Crystal, Space group, Case, Theory, Remark, Result
low quartz (SiO2), -, "F interstitial neighboring a Sn substitutional on Si, charge 0, spin 1/2, about C1 symmetry, nucleus: F with 1 Sn at 2.02 Å and 1 O at 2.06 Å, part of the defect, 2.06 Å from the atom with the most spin", DD-PBE0 on HSE06 geometries, "HSE06, which gave the structure, may spread the hole too far", isotropic part of the fluorine-19 hyperfine coupling 360 MHz; axial component b of the fluorine-19 hyperfine interaction (A∥ = a_iso + 2b) 447 MHz; site spin magnetisation (Voronoi-cell integration) 0.216 electrons
GaN, -, "F interstitial neighboring an O substitutional on N, charge +1, spin 1/2, about C1 symmetry, nucleus: F with 1 Ga at 1.84 Å, part of the defect, 2.18 Å from the atom with the most spin", DD-PBE0 on HSE06 geometries, this charge is never the stable one, isotropic part of the fluorine-19 hyperfine coupling 289 MHz; axial component b of the fluorine-19 hyperfine interaction (A∥ = a_iso + 2b) 122 MHz; site spin magnetisation (Voronoi-cell integration) 0.063 electrons
monoclinic HfO2, -, "F interstitial neighboring a C substitutional on O, charge 0, spin 1/2, on the O site with 3 Hf at a mean 2.08 Å, about C1 symmetry, nucleus: F with 3 Hf at 2.17 to 2.45 Å and 1 O at 2.48 Å, part of the defect, 2.53 Å from the atom with the most spin", r²SCAN on HSE06 geometries, "a lower, rearranged state exists; in a test radical the isotropic part was over 25% off the all-electron value", isotropic part of the fluorine-19 hyperfine coupling 150 MHz; axial component b of the fluorine-19 hyperfine interaction (A∥ = a_iso + 2b) 36.4 MHz
InGaZnO4, P2/m, "F interstitial neighboring a F substitutional on O, Ga and Zn ordered in rows, charge +1, spin 1/2, on the O site with 2 Ga and 2 Zn at a mean 1.99 Å, about C1 symmetry, nucleus: F with 1 Ga at 1.91 Å and 2 Zn at 1.95 to 2.07 Å, part of the defect, 2.33 Å from the atom with the most spin", DD-PBE0 on HSE06 geometries, -, isotropic part of the fluorine-19 hyperfine coupling 25.2 MHz; axial component b of the fluorine-19 hyperfine interaction (A∥ = a_iso + 2b) 37.9 MHz; site spin magnetisation (Voronoi-cell integration) 0.016 electrons
4H-SiC, P63mc, "F interstitial neighboring a C self-interstitial, 4H polytype, charge -2, spin 1/2, about Cs symmetry, nucleus: F with 4 Si at 1.91 to 2.05 Å, part of the defect, 2.39 Å from the atom with the most spin", DFT-HSE06, in a test radical the isotropic part was over 25% off the all-electron value, isotropic part of the fluorine-19 hyperfine coupling -8.34 MHz; axial component b of the fluorine-19 hyperfine interaction (A∥ = a_iso + 2b) 3.55 MHz
theta-Al2O3, -, "F substitutional on O, charge 0, spin 1/2, on the O site with 3 Al at a mean 1.79 Å, about Cs symmetry, nucleus: F with 3 Al at 1.81 to 1.98 Å, part of the defect, 1.97 Å from the atom with the most spin", DD-PBE0 on HSE06 geometries, this charge is never the stable one, isotropic part of the fluorine-19 hyperfine coupling 1736 MHz; axial component b of the fluorine-19 hyperfine interaction (A∥ = a_iso + 2b) 116 MHz; site spin magnetisation (Voronoi-cell integration) 0.110 electrons
C, Fd-3m, "F on C's site, charge 0, spin 3/2, about C3v symmetry, nucleus: F with 1 C at 1.35 Å, part of the defect, 2.02 Å from the atom with the most spin", DD-PBE0 on HSE06 geometries, a state with opposed spins is lower; not HSE06's ground state, isotropic part of the fluorine-19 hyperfine coupling 966 MHz; axial component b of the fluorine-19 hyperfine interaction (A∥ = a_iso + 2b) -30.7 MHz; site spin magnetisation (Voronoi-cell integration) 0.198 electrons
diamond cubic Si, Fd-3m, "Zn on Si's site next to interstitial F, charge +1, spin 1, about Cs symmetry, nucleus: F with 1 Si at 1.64 Å and 1 Zn at 2.09 Å, part of the defect, 3.1 Å from the atom with the most spin", PBEsol on HSE06 geometries, the ground state is unsure; not fully relaxed; sensitive to the k-mesh; in a test radical the isotropic part was over 25% off the all-electron value, isotropic part of the fluorine-19 hyperfine coupling -2.25 MHz; axial component b of the fluorine-19 hyperfine interaction (A∥ = a_iso + 2b) -1.44 MHz
zinc-blende Si0.5Ge0.5, -, "F interstitial neighboring a Ge monovacancy, an ordered alloy, charge -1, spin 1, about Cs symmetry, nucleus: F with 1 Si at 1.63 Å, part of the defect, 2.84 Å from the atom with the most spin", r²SCAN on HSE06 geometries, "rough, as it's sensitive to the k-mesh; in a test radical the isotropic part was over 25% off the all-electron value", isotropic part of the fluorine-19 hyperfine coupling 24.9 MHz; axial component b of the fluorine-19 hyperfine interaction (A∥ = a_iso + 2b) -5.21 MHz
wurtzite ZnO, P63mc, "F on O's site next to a vacancy of Zn, charge +1, spin 1, about Cs symmetry, nucleus: F with 3 Zn at 2.05 to 2.06 Å, part of the defect, 3.61 Å from the atom with the most spin", r²SCAN on HSE06 geometries, in a test radical the isotropic part was over 25% off the all-electron value, isotropic part of the fluorine-19 hyperfine coupling -1.51 MHz; axial component b of the fluorine-19 hyperfine interaction (A∥ = a_iso + 2b) 1.30 MHz
m-ZrO2, -, "O monovacancy neighboring a F substitutional on O, charge 0, spin 1/2, on the O site with 4 Zr at a mean 2.21 Å and the O site with 3 Zr at a mean 2.09 Å, about C1 symmetry, nucleus: F with 3 Zr at 2.14 to 2.27 Å, part of the defect, 2.23 Å from the atom with the most spin", PBEsol on HSE06 geometries, in a test radical the isotropic part was over 25% off the all-electron value, isotropic part of the fluorine-19 hyperfine coupling 5.87 MHz; axial component b of the fluorine-19 hyperfine interaction (A∥ = a_iso + 2b) 16.0 MHz
GaAs, -, "F substitutional on As, charge +1, spin 1/2, about Cs symmetry, nucleus: F with 2 Ga at 2.04 to 2.05 Å, part of the defect, 3.13 Å from the atom with the most spin", DD-PBE0 on HSE06 geometries, this charge is never the stable one, isotropic part of the fluorine-19 hyperfine coupling 502 MHz; axial component b of the fluorine-19 hyperfine interaction (A∥ = a_iso + 2b) 24.0 MHz; site spin magnetisation (Voronoi-cell integration) 0.076 electrons
Ge, -, "F interstitial neighboring a lattice vacancy, at the measured lattice, charge -2, spin 1/2, about C1 symmetry, nucleus: F with 1 Ge at 1.80 Å, part of the defect, 2.6 Å from the atom with the most spin", DFT-HSE06, probably depends on the cell's size; sensitive to the k-mesh; in a test radical the isotropic part was over 25% off the all-electron value, isotropic part of the fluorine-19 hyperfine coupling 25.1 MHz; axial component b of the fluorine-19 hyperfine interaction (A∥ = a_iso + 2b) 20.2 MHz
bixbyite In2O3, Ia-3, "F interstitial neighboring a F interstitial, charge -1, spin 1/2, about C1 symmetry, nucleus: F with 3 In at 2.19 to 2.26 Å and 3 O at 2.45 to 2.48 Å, part of the defect, 5.3 Å from the atom with the most spin", DD-PBE0 on HSE06 geometries, -, isotropic part of the fluorine-19 hyperfine coupling 0.07 MHz; axial component b of the fluorine-19 hyperfine interaction (A∥ = a_iso + 2b) 1.52 MHz; site spin magnetisation (Voronoi-cell integration) 0.001 electrons
β-Ga2O3, C2/m, "Ga monovacancy neighboring a F substitutional on O, charge +1, spin 3/2, on the Ga site with 4 O at a mean 1.84 Å and the O site with 3 Ga at a mean 1.91 Å, about Cs symmetry, nucleus: F with 2 Ga at 1.96 Å, part of the defect, 3.06 Å from the atom with the most spin", r²SCAN on HSE06 geometries, the ground state is unsure; in a test radical the isotropic part was over 25% off the all-electron value, isotropic part of the fluorine-19 hyperfine coupling -0.78 MHz; axial component b of the fluorine-19 hyperfine interaction (A∥ = a_iso + 2b) 2.66 MHz
hexagonal La2O3, P-3m1, "F on O's site, charge 0, spin 1/2, on the O site with 6 La at a mean 2.73 Å, about C3v symmetry, nucleus: F with 6 La at 2.79 to 2.84 Å and 6 O at 3.08 to 3.11 Å, part of the defect, 5.04 Å from the atom with the most spin", DD-PBE0 on HSE06 geometries, this charge is never the stable one; the defect's images may have set the spin's place, isotropic part of the fluorine-19 hyperfine coupling 0.47 MHz; axial component b of the fluorine-19 hyperfine interaction (A∥ = a_iso + 2b) 3.68 MHz; site spin magnetisation (Voronoi-cell integration) 0.021 electrons